DFT results

With transition-state theory on r²SCAN+rVV10, we obtain for the reaction Ru(tmm)(CO)3 → Ru(tmm)(CO)3* (between the inhibitors; Ru(tmm)(CO)3 = tricarbonyl(trimethylenemethane)ruthenium) at a full inhibitor layer of butanal (bound by butanal → C4H7O* + ½ H2; 4.0 per nm²), less one molecule per cell, on bare W(110) (1.48 nm² cell, gas at 10 Pa) (remark: not checked against measurements; from a constrained structure, not a true saddle; the inhibitors move aside, over an unknown barrier; the top may be a constrained point on the way into the layer; the top may be too high; with estimated vibrations) a log10 A (s⁻¹), reaction from the adsorbed state, 250 °C of 13.5 and a log10 of the rate constant from the adsorbed state in s⁻¹ at 250 °C of 4.0. Calculations on the reaction HfCp(NMe2)3 → Hf(C5H5)(NMe2)2* + NMe2* (HfCp(NMe2)3 = (cyclopentadienyl)tris(dimethylamido)hafnium) at a full inhibitor layer of thiophene (bound by thiophene → C4H3S* + ½ H2; 4.7 per nm²) on clean Cu(111) surface (in-plane cell area 1.48 nm², pressure of the gas 10 Pa) with transition-state theory on r²SCAN+rVV10 (remark: not checked against measurements; from a constrained structure, not a true saddle; the inhibitors move aside, over an unknown barrier; with estimated vibrations) yield a log10 A (s⁻¹), reaction from the adsorbed state, 250 °C of 9.8 and a log10 of the rate constant from the adsorbed state in s⁻¹ at 250 °C of -26.3.